ordered Mo0.5W0.5SSe0.75Te0.25 in Pm, no. 6, 1 + 1 superlattice by r²SCAN+D3(BJ) -> average distance from Mo to its 6 nearest neighbors 2.533 Å, average distance from W to its 6 nearest neighbors 2.449 Å